DFT results

We ran rSCAN on tetragonal TaSiC2 [P-4m2] (remark: doubtful: it includes the strain energy of another functional's geometry) and found that its ΔHf is 0.12 eV per atom.
We ran PET-MAD-S 1.6 (machine-learned potential) on α-Zr2N2S and found that its ΔHf is -2.02 eV per atom.
When ZnSe (F-43m) is measured, the formation enthalpy is -38 kcal/mol (298 K). We ran TPSS on cubic zinc selenide [Fm-3m] (remark: doubtful: it includes the strain energy of another functional's geometry) and found that its ΔHf is -0.43 eV per atom.
We ran WC on rhombohedral copper gallium sulfide [R-3m] (remark: doubtful: it includes the strain energy of another functional's geometry) and found that its ΔHf is -0.40 eV per atom.